DFT results

| compound | case | theory | remark | CBM depth below vacuum [eV] |
|---|---|---|---|---|
| HfSe2 | sheet, two layers, parallel, Se over a deeper Se | DFT-LDA | - | 5.3 |
| PtSSe | 2D slab | PBE+D3(BJ) | doubtful | 4.8 |
| ordered In0.5Ga0.5S0.5Se0.5 | 2D slab, bilayer, 180° twist, Se on top of In | r2SCAN meta-GGA | doubtful | 4.8 |
| WSe2 | sheet | rev-vdW-DF2 | - | 3.7 |
| GeSb2Te4 | 2D slab | HSEsol | doubtful | 4.2 |
| SrPbPI | 2D slab | HSE06 hybrid DFT | doubtful | 4.8 |
| MoSeTe | 2D slab, bilayer, 180° twist, Se on top of Mo | GGA-PBEsol | doubtful | 3.5 |
| SnS2 | sheet, two layers, parallel, S over S | r2SCAN meta-GGA | - | 5.2 |
| HfSeTe | 2D slab, bilayer, 180° twist, Te on top of Te | vdW-DF2 | doubtful | 5.0 |
| Sb2Se2Te | 2D slab, bilayer, parallel stacking, Se over Se | PBE+D3(BJ) | doubtful | 4.2 |
| LaLuGeI2 | sheet, two layers, parallel, I over Lu | PBEsol+D3(BJ) | doubtful | 4.4 |
| MoTe2 | sheet | HSE06@PBE | - | 3.3 |
| BiSbSe2Te | 2D slab, bilayer, 180° twist, Se on top of Se | PBE0@PBE | doubtful | 4.2 |
| MoS2 | 2D slab, bilayer, 180° twist, S on top of Mo | LAK | - | 4.3 |
| InTe | 2D slab, bilayer, parallel stacking, Te over Te | PBEsol+D3 | - | 3.9 |
| PtSe2 | 2D slab, bilayer, parallel stacking, Se over Se | PBE+D3(BJ) | - | 4.5 |
| PbHgTe2 | 2D slab, bilayer, 180° twist, Te on top of Te | DFT-LDA | doubtful | 5.0 |
| ordered In0.5Ga0.5S | 2D slab, bilayer, 180° twist, S on top of S | r²SCAN+D3(BJ) | doubtful | 4.8 |
| InSe | sheet, two layers, turned 180°, Se over a hollow | PBE+D3 | - | 4.6 |
| SnSSe | 2D slab, bilayer, 180° twist, Se on top of Se | revPBE+D3 | doubtful | 5.8 |
| WSeTe | 2D slab, parallel-stacked bilayer with Te in the hollow position | r²SCAN+rVV10 | doubtful | 4.5 |
| Zn2PBr | 2D slab, parallel-stacked bilayer, Br on top of Zn | revPBE+D3(BJ) | doubtful | 3.8 |
| BiSbSeTe2 | sheet, two layers, turned 180°, Te over Se | HSE03 | doubtful | 4.4 |
| CdCl2 | sheet | r2SCAN meta-GGA | - | 3.7 |
| MoSTe | sheet, two layers, turned 180°, Te over S | DFT-LDA | doubtful | 6.0 |
| Bi2Te3 | 2D slab, bilayer, parallel stacking, Te over Te | DFT-LDA | - | 4.6 |
| ordered GaSe0.5S0.5 | 2D slab, parallel-stacked bilayer, S on top of Se | DFT-LDA | doubtful | 4.1 |
| MoSe2 | sheet | PBE+D2 | - | 3.9 |
| GeC | 2D slab | DFT-LDA | - | 2.8 |
| WSTe | 2D slab, bilayer, 180° twist, S above a hollow site | r²SCAN+rVV10 | doubtful | 3.1 |
| Bi2SeTe2 | 2D slab, parallel-stacked bilayer, Te on top of Bi | GGA-PBE | doubtful | 5.1 |
| ordered In0.5Ga0.5Se | 2D slab, bilayer, 180° twist, Se on top of In | PBEsol+D3(BJ) | doubtful | 4.6 |